Simulation summary

compound	space group	case	functional	remark	result
Cr3Si-type Mo₃Al	-	-	DFT-LDA	-	formation energy per atom -0.26 eV per atom
LuInSe₂	R3̄m, #166	-	HSE06 hybrid DFT	-	theoretical lowest direct band-gap energy E_dir 2.001 eV
SrTaPt	P4/nmm, #129	-	HSE12s	without LO-TO splitting	highest Γ-point phonon frequency 186 cm-1
Ba₂BiNbO₆	R3̄, #148	+1% biaxial strain parallel to (0001)	PET-OMat-S (machine-learned potential)	-	atomic volume 16.5 A^3/atom
CdZn₂S₃	I4̄m2, #119	-	PET-MAD-S 1.6 (machine-learned potential)	-	isotropic average of the lattice thermal conductivity tensor at 300 K 11.46 W/(m·K); κL (⊥ c, 300 K) 12.70 W/(m·K); direction-averaged lattice contribution to the thermal conductivity at 300 K with every element isotopically pure 12.18 W/(m·K)
rock-salt hafnium nitride	Fm3̄m, #225	under uniaxial strain of -0.8% in the [111] direction	DFT (PBEsol)	-	ρλ perpendicular to the c-axis 6.471 10⁻¹⁶ Ω m²; ρλ product along [001] 6.590 10⁻¹⁶ Ω m²; total energy per atom referenced to zero strain 0.680 meV atom⁻¹; uniaxial stress (+ tensile, − compressive) -2.453 GPa
Ru₂Al₃	I4/mmm, #139	-	PET-MAD-S 1.6 (machine-learned potential)	without LO-TO splitting	highest Γ-point phonon frequency 410 cm-1
Ga₂Al₂TeSe₅	Cm, #8	-	r2SCAN+D3(BJ)	-	average electron effective mass 0.40 m₀
CaZn3Se3Te	R3m	-	vdW-DF3-opt2	-	average electron effective mass 0.11 m₀
PbSnS3	C2/m	on the lattice of BaSnS3	r2SCAN meta-GGA	without LO-TO splitting	highest Γ-point phonon frequency 354 cm-1
CdIn₂PbAs₄	I4̄2m, #121	-	PET-OMAD-S (machine-learned potential)	-	lowest zone-center optical phonon frequency (negative if imaginary) 46.03 cm-1; isotropic average of the lattice thermal conductivity tensor at 300 K 8.638 W/(m·K); κL (⊥ c, 300 K) 8.652 W/(m·K); c-axis phonon thermal conductivity κph at T = 300 K 8.609 W/(m·K); direction-averaged lattice contribution to the thermal conductivity at 300 K with every element isotopically pure 8.690 W/(m·K)
CsK₂LiCl₄	Cmmm, #65	-	HISS+SOC	-	theoretical E_gap 6.76 eV
Cu₂InGaS₄	I4̄, #82	at the lattice parameters of Cu₂InGaSe₄	GW (G₀W₀@PBEsol)	-	theoretical E_gap 2.06 eV
Mg₂CdC₃N₆	C2/m, #12	-	HSEsol	doubtful: it includes the strain energy of another functional's geometry	ΔH_mix relative to MgCN₂ (R3̄m) and CdCN₂ (R3̄m) 5.345 meV atom⁻¹
Sr₂ZnO₃	Immm, #71	-	MACE-MPA-0 (machine-learned potential)	without LO-TO splitting	highest Γ-point phonon frequency 430 cm-1
Na2PtSe2	Cmc21	+2.4% uniaxial strain along [010]	HSE06 hybrid DFT	-	a-axis length 3.695 angstrom; unit-cell edge length b 11.07 angstrom; c-axis length 11.24 angstrom; mass density 5.763 g cm⁻³; ⟨dNN⟩ 2.680 angstrom; shortest Pt–neighbor distance in the first coordination shell 2.470 angstrom